Simulation summary

## In4BNP4 (space group R3m), -3.6% uniaxial deformation along [0001], cell otherwise fixed
DFT-PBEsol results
E_strained − E_unstrained: 16.28 meV atom⁻¹
σ_uniaxial (tensile > 0): -7.102 GPa

## WSi8 (space group I4/mmm)
r²SCAN+SOC results
density of states within about 0.2 eV of the Fermi energy: 0.323 states/eV per atom

## FeCo2NiPd (space group P-1), P-1 order with 80% unlike pairs
DFT-PBEsol results
E_f: 0.0 eV/atom

## Sn2TaSSe5 (space group P3m1), ε_biax = -1.5% in the (0001) plane
HSE06+D3(BJ) results
computed energy gap: 0.0 eV

## L12 Cu3Pt, uniaxial strain ∥ [110]: +3%
DFT-PBEsol results
computed energy gap: 0.0 eV
lab value: unstrained Cu3Pt (ordered L1_2, Pm-3m): band gap = 0 eV (metallic, no gap)

## AlZr3N (space group Cmcm), +3% uniaxial deformation along [010], cell otherwise fixed
hybrid DFT (HSE06) results
density of states within about 0.2 eV of the Fermi energy: 0.399 states/eV per atom

## C4Br6 (space group C2/m)
SCAN0 results
computed energy gap: 5.4 eV

## Na2CsSb (space group Fm-3m)
hybrid DFT (HSE06) results
E_f: -0.4 eV/atom